First-principles data

## reaction Rh(CH3C(O)CHC(CH2)O)(cod)* → Rh(cod)* + CH3C(O)CHC(CH2)O* on Rh(111), cod: 1,5-cyclooctadiene
RPBE//rev-vdW-DF2 results
remark: this method puts whole depositions too far uphill
surface reaction energy ΔE, each adsorbate in its own cell: -0.46 eV

## reaction Mo(acac)* + O* → Mo(CH3C(O)CHC(CH2)O)* + OH* on Mo(321), acac: acetylacetonate
optB88-vdW//rev-vdW-DF2 results
remark: this method puts whole depositions too far uphill
surface reaction energy ΔE, each adsorbate in its own cell: 0.23 eV

## IrF<sub>6</sub>* → IrF<sub>5</sub>* + F* on Al/Ir-terminated IrAl(110)
rev-vdW-DF2 results
remark: this method puts whole depositions too far uphill; the surface itself rearranges
surface reaction energy ΔE, each adsorbate in its own cell: -2.09 eV

## surface reaction AlCl2I* → AlCl2* + I* on the Al-terminated γ-TiAl(110) surface
RPBE//rev-vdW-DF2 results
remark: this method puts whole depositions too far uphill
surface reaction energy ΔE, each adsorbate in its own cell: -0.03 eV

## clean (0001) surface of ruthenium, reaction Hf(NEtMe)4 → C12H31HfN4* + H* (by C-H scission; Hf(NEtMe)4 = tetrakis(ethylmethylamido)hafnium) at a full inhibitor layer of 3-hexyne (bound by hexyne → C6H9* + ½ H2; 3.2 per nm²), less one molecule per cell,, 1.57 nm² supercell
optB88-vdW//r2SCAN+rVV10 results
remark: not checked against measurements; a product has no bond to the surface, and might desorb
reaction energy with the products still adsorbed, referenced to the separated reactants: -0.30 eV

## the reaction SiHCH3* → SiCH3* + H* on Si-terminated hexagonal MoSi2(10-11)
optB88-vdW//rev-vdW-DF2 results
remark: not checked against measurements
surface reaction energy ΔE, each adsorbate in its own cell: -0.51 eV

## (001)-(2×1) surface of Si, clean away from the reaction site, reaction H* + H* → H2(g) (recombinative desorption) at neighbouring atoms of two dimers in one row (Si-H and Si-H), 2.36 nm² surface cell
rev-vdW-DF2//r2SCAN+rVV10 results
remark: not checked against measurements; a bare dimer is flat rather than buckled in some state; the reference surface relaxed to a lower form
overall reaction energy, products separated: 1.51 eV
surface reaction energy excluding product desorption: 1.95 eV

## the reaction HCl* → Cl* + H* on Ir(111)
r2SCAN+rVV10//rev-vdW-DF2 results
remark: not checked against measurements
surface reaction energy ΔE, each adsorbate in its own cell: -1.36 eV

## a-Si<sub>3</sub>N<sub>4</sub> (F: 4.3 nm⁻², NH: 4.3 nm⁻²), reaction F* + Hf(NMe2)4 → NMe2* + HfF(NMe2)3 (Hf(NMe2)4 = tetrakis(dimethylamido)hafnium), 1.16 nm² supercell
ωB97M-V//r2SCAN+rVV10 results
remark: not checked against measurements; its edge-sharing tetrahedra may be unusually reactive; one patch of a glass that a learned potential made; the slab has a lower form
energy of the separated products relative to the separated reactants: -0.51 eV

## bare Cu(111), reaction SiMe2(nBu)(NMe2) → SiMe2(nBu)* + NMe2* (SiMe2(nBu)(NMe2) = butyl(dimethylamino)dimethylsilane), 1.48 nm² cell
RPBE//r2SCAN+rVV10 results
remark: not checked against measurements
reaction energy with the products still adsorbed, referenced to the separated reactants: 1.86 eV

## a-WO<sub>3</sub> surface (4.1 OH nm⁻²) representing the native oxide of tungsten, reaction Hf(NO3)4 → Hf(NO3)3* + NO3*, 1.46 nm² supercell
optB88-vdW//r2SCAN+rVV10 results
remark: not checked against measurements; one patch of a glass that a learned potential made
adsorbed-product state energy with respect to the isolated reactants (with annealing of the surface): -1.36 eV

## the reaction SiH2I2* → SiHI2* + H* on Si-terminated Mo3Si(110)
rev-vdW-DF2 results
remark: not checked against measurements
surface reaction energy ΔE, each adsorbate in its own cell: -0.21 eV

## SiH<sub>3</sub>N(CH<sub>3</sub>)<sub>2</sub>* → SiH<sub>2</sub>N(CH<sub>3</sub>)<sub>2</sub>* + H* on Si-terminated HfSi(210) (b < c < a)
optB88-vdW//rev-vdW-DF2 results
remark: not checked against measurements
surface reaction energy ΔE, each adsorbate in its own cell: -0.17 eV

## a-SiO<sub>2</sub> with a surface OH coverage of 4.1 per nm², reaction O-H* + HfCp(NMe2)3 → O-Hf(C5H5)(NMe2)2* + HNMe2 (HfCp(NMe2)3 = (cyclopentadienyl)tris(dimethylamido)hafnium) at a full inhibitor layer of 1,3-dimethylimidazol-2-ylidene (bound by IMe + H* → C5H9N2*; 0.7 per nm²), 1.45 nm² supercell
r2SCAN+rVV10 results
remark: not checked against measurements; one patch of a glass that a learned potential made; the slab has a lower form
reaction energy with the products still adsorbed, referenced to the separated reactants: -2.15 eV

## otherwise clean Si(001)-2×1, with one C atom just under the site, reaction SiH2Cl* → SiH2* + Cl* (decomposition of an adsorbed fragment; the group's Cl moves to a surface Si atom that is two bonds from its site, and its Si atom bonds to a surface Si atom that is two bonds from its site) at the two atoms of one dimer (Si-SiH2Cl and Si-Cl), 2.36 nm² cell
HSE06-D3(BJ)//r2SCAN+rVV10 results
remark: not checked against measurements; a state with two lone dangling bonds may have a lower, spin-polarized form; other bonds change too
net energy change on reaction, ΔE: 0.14 eV

## loss of one H atom from adsorbed AlH<sub>2</sub>I to the surface, forming AlHI* and H*, on Al-terminated Al<sub>3</sub>Ti(110)
r2SCAN+rVV10//rev-vdW-DF2 results
remark: this method puts whole depositions too far uphill
surface reaction energy ΔE, each adsorbate in its own cell: 0.05 eV

## CH<sub>2</sub>* → CH* + H* on Al/Rh-terminated RhAl(110)
rev-vdW-DF2 results
remark: not checked against measurements
surface reaction energy ΔE, each adsorbate in its own cell: -0.01 eV

## clean (111) surface of platinum, reaction RuCpEt(CO)2 → C9H9O2Ru* + H* (by C-H scission; RuCpEt(CO)2 = dicarbonyl(cyclopentadienyl)(ethyl)ruthenium), 1.07 nm² supercell
RPBE//r2SCAN+rVV10 results
remark: not checked against measurements; its electronic state is in doubt
reaction energy with the products still adsorbed, referenced to the separated reactants: 0.44 eV

## Nb(110) with 3.3 Br per nm² on its terrace, etch step *NbBr3 + *Br → NbBr4(g) (the Nb is an adatom, and takes Br from the terrace), 1.23 nm² cell
r2SCAN+rVV10 results
remark: not checked against measurements
E<sub>rxn</sub> to the adsorbed product (lowest-energy configuration found): 0.12 eV

## bare TiN(100), reaction [C2H5S]* + Ru(tmm)(CO)3 → [C2H5S]Ru(tmm)(CO)2* + CO (Ru(tmm)(CO)3 = tricarbonyl(trimethylenemethane)ruthenium) at a full inhibitor layer of ethanethiol (bound by EtSH → C2H5S* + ½ H2; 5.0 per nm²), less one molecule per cell,, 1.78 nm² cell
optB88-vdW//r2SCAN+rVV10 results
remark: not checked against measurements; the separated products may be too high
energy of the separated products relative to the separated reactants: 0.29 eV

## otherwise clean InP(001)-2×4 with mixed dimers, reaction Cl* + H* → HCl(g) (recombinative desorption) at the two atoms of one dimer (In-Cl and P-H), 2.77 nm² cell
HSE06-D3(BJ)//r2SCAN+rVV10 results
remark: not checked against measurements
overall reaction energy, products separated: 1.60 eV

## SiH<sub>2</sub>F<sub>2</sub>* → SiHF<sub>2</sub>* + H* on Ni/Si-terminated NiSi(111)
RPBE//rev-vdW-DF2 results
remark: not checked against measurements
surface reaction energy ΔE, each adsorbate in its own cell: -1.10 eV

## elementary step CNH* → NH* + C* on Mo<sub>5</sub>Si<sub>3</sub>(110) with Si termination
rev-vdW-DF2 results
remark: not checked against measurements
surface reaction energy ΔE, each adsorbate in its own cell: -0.58 eV

## H–I bond cleavage in adsorbed HI, leaving H* and I*, on NiSi<sub>2</sub>(111) with Si termination
r2SCAN+rVV10//rev-vdW-DF2 results
remark: not checked against measurements
surface reaction energy ΔE, each adsorbate in its own cell: -1.64 eV

## step in which surface-bound cyclopentadienyl reacts with one O adatom to leave the CCHCHCHCH ring and OH bound to W(110)
r2SCAN+rVV10//rev-vdW-DF2 results
remark: not checked against measurements
surface reaction energy ΔE, each adsorbate in its own cell: 0.96 eV

## hydroxylated m-HfO<sub>2</sub>(-111) (2.3 terminal OH nm⁻², 2.3 bridging OH nm⁻²), reaction O-H* + O-ZnEt* → (O)2Zn* + C2H6 (later ligand exchange; following O-H* + ZnEt2 → O-ZnEt* + C2H6; the grafted Zn is bonded to one O and one OH of the surface), 1.31 nm² surface cell
r2SCAN+rVV10 results
remark: not checked against measurements
overall reaction energy, products separated: 1.24 eV
reaction energy to separated products at the most favorable site found: 1.15 eV
surface reaction energy excluding product desorption: 0.80 eV
energy of desorption of the gaseous product: 0.44 eV

## *WO<sub>2</sub>Cl<sub>2</sub> → *WO<sub>2</sub>Cl + *Cl on t-WSi<sub>2</sub>(112) (tetragonal phase, Si-terminated)
RPBE//rev-vdW-DF2 results
remark: this method puts whole depositions too far uphill
surface reaction energy ΔE, each adsorbate in its own cell: -1.07 eV

## SiH<sub>2</sub>F* ⟶ SiHF* + H* at the Si-terminated (011) facet of PtSi (lattice constants b < a < c)
r2SCAN+rVV10//rev-vdW-DF2 results
remark: not checked against measurements
surface reaction energy ΔE, each adsorbate in its own cell: -0.41 eV

## reaction Cu(CH3N(CH3)CH2CH(CH2)O)(dmap)* → Cu(dmap)* + CH3N(CH3)CH2CH(CH2)O* on Al-terminated θ-CuAl2(001), dmap: 1-dimethylamino-2-propoxide
optB88-vdW//rev-vdW-DF2 results
remark: this method puts whole depositions too far uphill; a bond is so stretched that an adsorbate may be little more than its pieces; the surface itself rearranges
surface reaction energy ΔE, each adsorbate in its own cell: -1.32 eV

## *NH<sub>3</sub> + *Cl → *NH<sub>2</sub> + *HCl on Ni(111)
RPBE//rev-vdW-DF2 results
remark: not checked against measurements
surface reaction energy ΔE, each adsorbate in its own cell: 1.63 eV

## clean (10-10) face of GaN, reaction In (adatom) + Ga (top layer) → In (top layer) + Ga (adatom) (an adatom's exchange into the top layer), 1.32 nm² surface cell
rev-vdW-DF2//r2SCAN+rVV10 results
remark: not checked against measurements
net energy change on reaction, ΔE: 0.83 eV

## reaction 2 NH* → NH2* + N* on N-terminated ε-TaN(10-11)
optB88-vdW//rev-vdW-DF2 results
remark: not checked against measurements
surface reaction energy ΔE, each adsorbate in its own cell: 0.58 eV